First-principles data

| formula | symmetry | method | remark | result |
|---|---|---|---|---|
| Mn$_3$CoMgO$_8$ | Cm | r2SCAN+U | - | bulk/shear modulus ratio 2.22; speed of sound (longitudinal) 7.00 km s⁻¹; shear wave velocity 3.72 km s⁻¹; average sound velocity 4.15 km s⁻¹; Debye temperature θ$_D$ 559 K; minimal lattice thermal conductivity (k$_{min}$) 1.6 W/m·K |
| Ba4CaNb3O12 | Im-3m | r²SCAN | - | bulk/shear modulus ratio 1.85 |
| InFeSc$_2$ | P4/mmm | r²SCAN | - | bulk/shear modulus ratio 1.92 |
| AgPt$_6$Mo | P4/mmm | r²SCAN | metallic, and in good metals electrons carry most of the heat | bulk/shear modulus ratio 2.84; speed of sound (longitudinal) 4.43 km s⁻¹; shear wave velocity 2.17 km s⁻¹; average sound velocity 2.43 km s⁻¹; Debye temperature θ$_D$ 291 K; minimal lattice thermal conductivity (k$_{min}$) 0.79 W/m·K |
| AuZr$_3$C$_2$ | P6$_3$/mmc | r²SCAN | - | bulk/shear modulus ratio 2.10 |
| Sr2CaPd3Sb4 | P-4m2 | r2SCAN+rVV10 | - | bulk/shear modulus ratio 3.53 |
| Fe$_4$ScY | F-43m | r²SCAN | metallic, and in good metals electrons carry most of the heat | bulk/shear modulus ratio 5.61; shear wave velocity 1.70 km s⁻¹; average sound velocity 1.93 km s⁻¹; Debye temperature θ$_D$ 229 K; minimal lattice thermal conductivity (k$_{min}$) 0.70 W/m·K |
| Ca2Pd3AgSn4 | P-4m2 | r²SCAN | - | bulk/shear modulus ratio 6.63 |
| pyrochlore iridate Ir$_2$Nd$_2$O$_7$ | - | r²SCAN | - | bulk/shear modulus ratio 2.52 |
| La2NiPt4Ga3 | P-4m2 | r²SCAN | - | bulk/shear modulus ratio 3.69 |
| IrRuFeGe | F-43m | r²SCAN | - | bulk/shear modulus ratio 2.72 |
| VYO$_3$ | P2$_1$/c | r2SCAN+U | - | bulk/shear modulus ratio 2.10; speed of sound (longitudinal) 7.66 km s⁻¹; shear wave velocity 4.13 km s⁻¹; average sound velocity 4.61 km s⁻¹; Debye temperature θ$_D$ 613 K; minimal lattice thermal conductivity (k$_{min}$) 1.8 W/m·K |